rev-vdW-DF2 run on BrGaS in Pmmn, no. 59 (remark: doubtful) finished: electron band mass = 0.64 m_0
PBE run on O6ScSr2Ta in P4/mmm, no. 123, sheared by +1.8% between the [110] and [001] axes (remark: doubtful) finished: electron band mass = 0.45 m_0
WC run on C2HfSi in P63mc, no. 186 finished: electron band mass = 0.50 m_0
PBEsol run on Zn3TeO6 in R3, -3.6% biaxial strain in the (0001) plane, other dimensions held finished: electron band mass = 0.26 m_0
PBEsol run on tetragonal BaTiO3 in P4mm finished: electron band mass = 0.59 m_0 [expt.: electron mass 6.5 m_e (n-type)]
PBE run on K2NbO6Ta in P4/mmm, no. 123, under 10 GPa (remark: doubtful) finished: electron band mass = 0.40 m_0
LDA run on ReLi2Cl6 in R-3 (remark: not the ground state; doubtful) finished: electron band mass = 1.88 m_0
PBE run on O5SbTa in I4mm, no. 107 finished: electron band mass = 0.84 m_0
LDA run on polar orthorhombic O2Zr, (100) in-plane biaxial strain of -1% finished: electron band mass = 1.21 m_0
PBE run on AsCa4KO3 in P-6m2, no. 187, (10-10) in-plane biaxial strain of -1% finished: electron band mass = 0.39 m_0
rev-vdW-DF2 run on Mo4SSe7 in P3m1, -2% biaxial strain in the (0001) plane finished: electron band mass = 0.55 m_0
PBEsol run on CaMoO6Sr2 in Fm-3m, no. 225, under 6 GPa finished: electron band mass = 0.79 m_0